Calculated properties

formula & space group & case & functional & remark & result \\
\hline
Se at the Σ5 (310)[001] symmetric tilt grain boundary in fcc Cu & - & substituting for Cu 1.6 Å from the boundary plane, one solute atom per 0.81 nm² & r²SCAN & this method missed its lab check & segregation energy from substitutional solution in bulk copper (negative when the solute is bound) -0.44 eV \\
ZrO2-on-SiO2 dielectric stack on the (001) surface of silicon & - & O atom (bonded to 1 Si at 1.57 Å and 1 Zr at 2.01 Å with an angle of 125°; 0.2 Å into the amorphous ZrO2 from the SiO2/ZrO2 interface nearest the channel's upper face) in a stack & r²SCAN ΔSCF on HSE06 geometries & atoms' shifts narrowly missed their lab check; one small model of the interface; includes this model's interface dipole & shift in oxygen 1s binding energy from the average for atoms inside the amorphous SiO2 layer atop the channel -1.69 eV \\
the gas-phase ion-pair formation e⁻ + Zr(O)H → ZrH⁺ + O⁻ + e⁻ & - & - & r²SCAN-D4//ωB97X-D3(BJ) & not checked against measurements & 0 K thermochemical threshold energy 13.19 eV \\
α-cristobalite SiO2(101) surface with 4.9 single silanol groups/nm² & - & reaction O-InMe2* + H → O-InMe(CH2)* + H2 (hydrogen abstraction by a radical; following O-H* + InMe3 → O-InMe2* + CH4; the grafted In is bonded to one O and one OH of the surface), 1.63 nm² cell & rev-vdW-DF2//r²SCAN+rVV10 & not checked against measurements & reaction barrier with respect to the adsorbed initial state 0.18 eV; barrier height measured from the separated reactants 0.17 eV; E(TS) − E(adsorbed products) 0.34 eV; overall activation energy (maximum energy increase from any state to any later state, including desorption) 0.18 eV \\
amorphous In-Ga-Zn-O (In:Ga:Zn = 1:2:1) & - & O atom (bonded to 2 Ga and 1 Zn; 2.94 Å from the defect) at an O vacancy holding one H (charge +1; as H on metal; the missing O was bonded to 3 Ga; nearest metals Ga at 1.7 Å, Ga at 2.7 Å, Zn at 3.2 Å, Ga at 3.3 Å and Zn at 3.5 Å) & r²SCAN & such values missed their lab check; a learned potential made the glass & C_Q(¹⁷O) -5.14 MHz; electric-field-gradient (EFG) asymmetry η 0.74 \\
gaseous ZrEtCl2 & - & name: dichloro(ethyl)zirconium & ωB97M-V//ωB97X-D3(BJ) & a ground state's spin is unsure & Zr 4d character of the excess-electron orbital in the rearranged anion 63 %; Zr 5s character of the excess-electron orbital in the rearranged anion 33 %; portion of the attached electron's MO in the rearranged anion not spanned by the occupied free-atom shells 4 %; r_rms of the excess-electron orbital (rearranged anion) 2.0 Å \\
reaction SiCl(NH2)2(g) → SiCl(NH2)(g) + NH2(g) & - & - & ωB97M-V//ωB97X-D3(BJ) & not checked against measurements & D_0 2.37 eV \\
amorphous In-Ga-Zn-O (In:Ga:Zn = 1:1:2) & - & metal atom (of those within 4 Å) whose 1s level changes most at an O vacancy (charge +2) & LAK on r²SCAN geometries & such values missed their lab check; a learned potential made the glass; some sites include a lasting rearrangement of the glass & average magnitude of C_Q(⁶⁷Zn) over 9 such Zn sites 50.3 MHz; minimum magnitude of the ⁶⁷Zn quadrupolar coupling constant C_Q over 9 sites where that atom is Zn 39.2 MHz; unsigned ⁶⁷Zn QCC (C_Q), max. over 9 Zn sites 58.9 MHz; standard deviation (1σ) of the magnitude of the ⁶⁷Zn quadrupolar coupling constant C_Q over 9 Zn sites 6.0 MHz \\
Ru(0001)-(2×2) with 0.25 ML of O in hcp sites & - & surface Ru atom (bonded to O and 9 Ru, and to C of the adsorbate; 1.0 Å below the adsorbate-free surface's top heavy atom) beside the adsorbed product of the step Ru(EtCp)2 → Ru(EtCp)* + EtCp*, coverage 0.99 per nm² & RPBE ΔSCF on r²SCAN+rVV10 geometries & its lab check passed, but had no case like this; the product may have lower forms & BE(Ru 3d5/2) relative to the Fermi edge with single-line experimental calibration 279.92 eV; XPS chemical shift of Ru 3d5/2 from the substrate component -0.08 eV \\
Zr2Ni7 & C2/m & r2SCAN structure, axes a < c < b & HSE06 & - & ρ×λ figure of merit (constant mean free path, from the isotropic average of the conductivity tensor) 14.0 ×10⁻¹⁶ Ω m² \\
one Cu atom on free-standing monolayer 1H-MoS2 with a 21.8° tilt boundary of pentagons and heptagons, with Mo-Mo bonds & - & - & HSE06+rVV10 on r²SCAN+rVV10 geometries & not checked against measurements; leaving the opening costs more & permeation barrier across the sheet, referenced to the landing site 1.14 eV; out-of-plane migration barrier through the layer, starting at the deepest site 1.18 eV \\
wurtzite InN & P63mc & C on In's site, with chemical potentials relative to the elements of 0 eV for C and 0 eV for In & r²SCAN with HSE06 band edges & an unsure finite-size correction; not checked against measurements & formation energy at the VBM for charge state +1 2.56 eV; defect formation enthalpy with the Fermi energy at midgap 2.90 eV \\
amorphous HfO2 with an unpassivated surface & - & etch step ClF3(g) → ClF (near the surface, with no covalent bond to it) + F (on 1 Hf) + F (on 1 O) (ClF3 breaking its Cl-F bond), 1.19 nm² cell & RPBE//r²SCAN+rVV10 & not checked against measurements; one patch of a glass that a learned potential made & ΔE from the separated reactants to the product -1.64 eV \\
Pca2_1 ZrO2 (010) slab in vacuum (6 cation layers) & - & polar axis c, 1×2 cell, bare & one-shot HSE06 on r²SCAN+rVV10 orbitals and geometries & not checked against measurements & surface energy γ (mean of both faces) 1.7 J m-2; E_rel (reference: bulk monoclinic P21/c) 534.9 meV per cation; energy of the parent bulk crystal relative to the bulk monoclinic (P21/c) phase 62.4 meV per cation \\
zinc-blende boron nitride & - & Cu_i, charge -1, no free-carrier scattering, 1e20 defects/cm³ & r²SCAN + T-matrix and Boltzmann transport & this method missed its lab check on dopants that give free carriers; the defect's scattering is probably a little low & lattice thermal conductivity κL at 200 K 382 W/(m·K); lattice thermal conductivity κL at 400 K 220 W/(m·K); lattice thermal conductivity κL at 600 K 195 W/(m·K) \\
one H2 molecule on free-standing graphene with a 21.8° tilt boundary of pentagons and heptagons & - & - & HSE06-D3(BJ) on r²SCAN+rVV10 geometries & r2SCAN+rVV10 missed its lab check on the few such cases measured & adsorption energy at the physisorption minimum (negative for binding) -0.065 eV \\
beta-gallium sesquioxide & C2/m & Ge_Ga-N_O pair, charge 0, on the Ga site with 4 O at 1.84 to 1.87 Å and the O site with 4 Ga at 1.87 to 2.07 Å, atom: N with 1 Ge at 1.79 Å and 3 Ga at 1.98 to 2.03 Å, part of the defect & r²SCAN & - & N Bader charge q (ground state) -1.59 e \\
gas-phase reaction PtCl2 → PtCl + Cl & - & - & optB88-vdW//PBE0-D3(BJ) & not checked against measurements; spin-orbit coupling is treated only roughly & molar reaction enthalpy at 298 K 362.5 kJ mol⁻¹ \\
β-Si3N4(0001) with 6.0 OH and 6.0 NH per nm² & - & reaction Ru(tmm)(CO)3 → Ru(tmm)(CO)2* + CO (Ru(tmm)(CO)3 = tricarbonyl(trimethylenemethane)ruthenium) at a full inhibitor layer of bis(dimethylamino)dimethylsilane (bound by SiMe2(NMe2)2 + H* → SiC4H12N* + C2H7N; 2.0 per nm²), less one molecule per cell,, 1.50 nm² cell & r²SCAN+rVV10 & not checked against measurements; the reference layer relaxed to a lower form; the slab has a lower form & energy of the transition state with respect to the separated reactants 0.99 eV; reaction barrier from the adsorbed state 1.69 eV; change in transition-state energy on inhibition, inhibited minus uninhibited, most favourable site on each surface -0.14 eV; reaction energy before product desorption, relative to the separated reactants 0.73 eV; ΔE, separated reactants → separated products 0.74 eV \\
a-InGaZnO4 & - & O atom (bonded to 1 In, 1 Ga and 1 Zn; 3.92 Å from the defect) at interstitial H (charge -1; as H on metal; nearest metals Ga at 1.6 Å, Zn at 1.8 Å, Ga at 2.9 Å, In at 3.0 Å and Ga at 3.2 Å) & r²SCAN & such values missed their lab check; a learned potential made the glass; usually not the lowest form at this charge & C_Q(¹⁷O) 5.64 MHz; electric-field-gradient (EFG) asymmetry η 0.70 \\
reaction 5 MoCl4(g) + 16 SiHCl3(g) → Mo5Si3(s) + 13 SiCl4(g) + 16 HCl(g) & - & - & rev-vdW-DF2 & this method missed its lab check, putting depositions too far uphill & reaction energy (electronic) -3.65 eV; ΔG_rxn (200 °C, each gas at 1 bar) -6.83 eV; ΔG_rxn (300 °C, each gas at 1 bar) -7.45 eV; ΔG_rxn (400 °C, each gas at 1 bar) -8.07 eV \\
elemental silicon-I & - & Mg_Si, charge +1, spin 3/2, about Td symmetry & HSE06 & such values missed their lab check; not corrected for spin contamination; values under 150 MHz may be the supercell's & spin-spin dipolar zero-field splitting parameter D 0.00 MHz; magnitude of the transverse zero-field splitting from dipolar spin-spin coupling alone 0.00 MHz \\
surface reaction CH3Cl_ads → CH3_ads + Cl_ads on IrAl(110), Al/Ir termination & - & - & optB88-vdW//rev-vdW-DF2 & not checked against measurements & energy change of the surface reaction, each species adsorbed on its own -1.03 eV \\
rutile TiO2 with 1 La_Ti and 1 H_i per 16-f.u. cell & - & lowest arrangement found, stress-free, space group P1, the ideal rutile cell's axes a ≤ b & r²SCAN+rVV10 & not checked against measurements; the rutile cell is partly reconstructed; the rutile cell can't hold a distortion that may lower it; undoped rutile TiO2 comes out much too soft; includes local shifts around the defects & mean polar displacement Δ_Ti along a 0.007 Å; avg. Ti polar shift ∥ b 0.026 Å; average polar shift of Ti in the c direction 0.036 Å \\
hexagonal molybdenum(IV) telluride & - & P_i, with the pure elements as reservoirs & r²SCAN+rVV10 with HSE06 band edges & a lower state may be missing; not checked against measurements & defect formation enthalpy with the Fermi energy at midgap 0.95 eV; lowest-formation-energy charge state at midgap 1 e \\
Mo (110), bare & - & Mo(C6H6)2 adsorbed on a full inhibitor layer of acetylacetone (enol) (bound by Hacac → C5H7O2* + ½ H2; 3.3 per nm²), less one molecule per cell,, 1.54 nm² cell, gas at 10 Pa & transition-state theory on r²SCAN+rVV10 & not checked against measurements; a structure isn't fully relaxed; with estimated vibrations & log10 of the equilibrium fractional coverage by the intact molecule at 250 °C, ignoring reactions -5.5 \\
monoclinic (P21/c) ZrO2 with S on 3.12% of the anion sites & - & stress-free, Zr32O62S2 cell & PBEsol & not checked against measurements & average high-frequency dielectric constant ε∞ 5.62 \\
InGaZnO4 in the R3m structure with 25% Nb occupancy of the Ga positions (dopant density 3.1×10²¹ cm⁻³) & - & crystal with Ga and Zn in separate layers, periodic array of neutral dopants, at the undoped r2SCAN lattice, site symmetry m, no spin-orbit coupling & r²SCAN & not checked against measurements; another form is close in energy, and other methods may prefer it; one dopant per cell can't show mixed charge states; dopant states pin the Fermi level, so the carrier count is an estimate & free-electron density normalized to the dopant density (n/N_dop) 0.80 \\
gaseous GaH2Ph & - & name: dihydrido(phenyl)gallium & PBE0-D3(BJ)//ωB97X-D3(BJ) & not checked against measurements & vertical IP 9.19 eV; adiabatic ionization energy 8.77 eV; electron affinity (vertical) 0.35 eV; electron affinity (adiabatic) 0.45 eV; vertical detachment energy of the anion 1.01 eV \\
a free-standing (010) film of 4 cation layers cut from polar orthorhombic (Pca21) Hf0.5Zr0.5O2 & - & polar axis c, Hf and Zr in alternate planes, with 2 × (O replaced by 2 F) on each face per 27 Å² cell & one-shot HSE06 on r²SCAN+rVV10 orbitals and geometries & not checked against measurements; it may have no barrier to the lower form; only metastable; the k-mesh can miss a band edge & EEA from the bulk CB edge on the high-vacuum-level side of the film 4.92 eV; bulk-based EA of the surface with the lower E_vac 2.82 eV \\
molecular O2 trapped interstitially in an amorphous In/Ga/Zn oxide, In:Ga:Zn = 3:1:2 & - & at a site beside a void where it rests at charge 0 as a triplet O2 molecule, with O bonded to In at 2.64 Å, and O bonded to In at 2.53 Å, In at 2.59 Å & HSE06 (relaxed in HSE06) & a learned potential made the glass; not checked against measurements, and a related check on crystals missed; one site in one model & (0/−2) charge transition level below the CBM 1.04 eV; (0/−1) charge transition level below the CBM 1.11 eV; (−1/−2) charge transition level below the CBM 0.98 eV \\
gas-phase reaction TaCl5 + HI → TaCl4I + HCl & - & - & CCSD(T)//ωB97X-D3(BJ) & the same calculation in ωB97M-V missed its lab check on activation energies; its basis overbinds saddles with such heavy atoms, so the barrier is probably too low & ΔH‡ (298 K, singlet path, vs. separated reactants) 21.0 kJ mol⁻¹ \\